Computed values

Task: estimate the r²SCAN+rVV10 result for a neutral Sc vacancy (V_Sc) in hexagonal ordered ScTe0.5S0.5 (space group P63/mmc) (32-atom cell).
Answer: mean density of states in a window of roughly ±0.4 eV centred on E_F 0.408 states/eV per atom

Q: What does HSE06 give for SrLa2Ag2Al7 (space group C2/m)?
A: The mean density of states in a window of roughly ±0.4 eV centred on E_F is 0.369 states/eV per atom.

Q: What does PBEsol give for a neutral Cs vacancy (V_Cs) (next to 4 Bi and 7 Cs) in hexagonal ordered Cs2.5K0.5Bi (space group P-6m2) (32-atom cell)?
A: The mean density of states in a window of roughly ±0.4 eV centred on E_F is 0.968 states/eV per atom.

Q: What does PBEsol give for Hf substituting for Sc (Hf_Sc) in orthorhombic GePt5Sc2 (space group Pbam) (1 in 8)?
A: The mean density of states in a window of roughly ±0.4 eV centred on E_F is 0.553 states/eV per atom.

Q: What does PBEsol give for Ti substituting for Ga (Ti_Ga) in hexagonal GaO3V (space group P63/mmc) (1 in 8)?
A: The mean density of states in a window of roughly ±0.4 eV centred on E_F is 0.608 states/eV per atom, the spin polarization around the Fermi energy is 99.09 %, the total magnetization of the cell is 17 Bohr magnetons and the highest spin moment of any atom is 1.774 Bohr magnetons.

Task: estimate the LDA result for hexagonal Ge2PTi3Zr3 (space group P-62m).
Answer: mean density of states in a window of roughly ±0.4 eV centred on E_F 0.521 states/eV per atom

Q: What does HISS give for tetragonal AlSiTa4 (space group I422)?
A: The mean density of states in a window of roughly ±0.4 eV centred on E_F is 0.417 states/eV per atom.

Task: estimate the HSE06 result for Co substituting for Ni (Co_Ni) in L12 MnNi3 (space group Pm-3m) (1 in 24).
Answer: mean density of states in a window of roughly ±0.4 eV centred on E_F 0.312 states/eV per atom, spin polarization around the Fermi energy -24.86 %, total magnetization of the cell 47.17 Bohr magnetons and highest spin moment of any atom 3.835 Bohr magnetons

Q: What does r²SCAN+SOC give for Pt substituting for Ir (Pt_Ir) (4-fold site) in tetragonal B2Ir5Mg2Ti (space group P4/mbm) (1 in 20)?
A: The mean density of states in a window of roughly ±0.4 eV centred on E_F is 0.197 states/eV per atom.

Task: estimate the r²SCAN+D4+SOC result for La2Au4Ga3Si (space group C222).
Answer: mean density of states in a window of roughly ±0.4 eV centred on E_F 0.458 states/eV per atom

Q: What does HSE06 give for rhombohedral Ca2Pd3Sn2 (space group R3m)?
A: The mean density of states in a window of roughly ±0.4 eV centred on E_F is 0.435 states/eV per atom.

Q: What does r²SCAN+SOC give for Zn substituting for Cu (Zn_Cu) (site 1 of 3) in orthorhombic Cu5Pt3 (space group Cmmm) (1 in 20)?
A: The mean density of states in a window of roughly ±0.4 eV centred on E_F is 0.615 states/eV per atom.